When cubic La1 O6 Rb1 Sr1 Te1 [F4̄3m] (under biaxial strain of +1.6% in the (111) plane, other dimensions fixed) is calculated with HSE06@PBE (remark: doubtful: the cells may differ in a second way, such as a distortion that only some of them made, so their differences needn't come from the stated change), the calculated band gap is 4.59 eV. When tetragonal ordered CdS₀.₅Se₀.₅ [P4̄m2] (under biaxial strain of +3% in the (001) plane, other dimensions fixed) is calculated with HSE06@PBE, the calculated band gap is 1.48 eV. We ran PBE0@PBE on rhombohedral B2 C1 S1 [R3m] ((112̄0) plane strained biaxially by +2.4%) and found that its calculated band gap is 2.47 eV. We ran HSE06 on orthorhombic ordered PbHf₀.₅Ti₀.₅O₃ [Pmm2] and found that its calculated band gap is 3.66 eV. When monoclinic Bi1 Sb3 Se1 Te5 [Cm] is calculated with PBEsol+D3(BJ) (remark: doubtful: the gap is so narrow that the bands may be crossed or inverted), the calculated band gap is 0.11 eV. We ran GW (G₀W₀@PBE) on rhombohedral B1 Cd2 O6 V1 [R3] and found that its calculated band gap is 3.90 eV. When monoclinic HfO₂ is calculated with HSE06@PBE, the calculated band gap is 5.89 eV. As measured, it has a band gap of 5.8 eV (monoclinic). We ran AM05 on orthorhombic Cd1 Te3 Zn2 [C222] and found that its calculated band gap is 0.29 eV. We ran PBE on monoclinic ordered Ge₀.₇₅Si₁.₂₅C [Pm] ((100) plane strained biaxially by -1.6%) and found that its calculated band gap is 0.00 eV. We ran HSE06+D3(BJ)-ATM on 2H-CuGaO₂ [P6₃/mmc] ((0001) plane strained biaxially by -1%) and found that its calculated band gap is 2.22 eV. Experiment gives unstrained CuGaO2 (phase not stated) an optical gap of 3.6 eV (direct absorption edge, at F and L points). When hexagonal C2 Ta1 V1 [P6̄] ((112̄0) plane strained biaxially by +2.4%) is calculated with r2SCAN, the calculated band gap is 0.00 eV. We ran HSE03 on Pb2Cd2SeTe3 [Pmmm] and found that its calculated band gap is 0.00 eV. When Al2W3 [C2/m] is calculated with PBEsol, the calculated band gap is 0.00 eV. We ran SCAN on orthorhombic Co2 Mo1 Ti1 [Cmmm] and found that its calculated band gap is 0.00 eV. We ran PBE+U on rhombohedral As1 Au3 Se3 [R3c] and found that its calculated band gap is 1.09 eV. We ran r2SCAN+D3(BJ)-ATM on ScGaGeSiO7 [P1] (-2% biaxial strain in the (001) plane) and found that its calculated band gap is 4.75 eV. When tetragonal ordered Ba₀.₅Ca₀.₅TiO₃ [P4/mmm] (+2% [001] uniaxial strain) is calculated with r2SCANh, the calculated band gap is 3.01 eV. When monoclinic Bi1 Ca1 Sc1 Se2 Te2 [P2/m] is calculated with PBEsol, the calculated band gap is 0.55 eV. When cristobalite-type BAsO₄ ((110) plane strained biaxially by -1.5%) is calculated with HSE06@PBE, the calculated band gap is 6.51 eV. We ran PBEsol on GeSi2O6 [C2] (+2.4% uniaxial strain along [100]) and found that its calculated band gap is 4.64 eV. We ran PBE+D3(BJ) on trigonal Hf1 S1 Se1 [P3̄m1] (P3̄m1-type order, 38% pairs of dissimilar atoms) and found that its calculated band gap is 0.55 eV. When tetragonal ordered Sn₀.₅Ge₀.₅O₂ [P4̄2₁m] (shear strain of +3% between the [001] and [110] directions) is calculated with PBE+D3(BJ), the calculated band gap is 0.77 eV. When rhombohedral Co3 Li4 Ni1 O8 [R3̄m] is calculated with PBEsol, the calculated band gap is 0.00 eV. When monoclinic ordered In₀.₂₅Ga₀.₃₇₅Al₀.₃₇₅N [Pm] ((001) plane strained biaxially by -3%) is calculated with HSE06@PBE, the calculated band gap is 2.06 eV.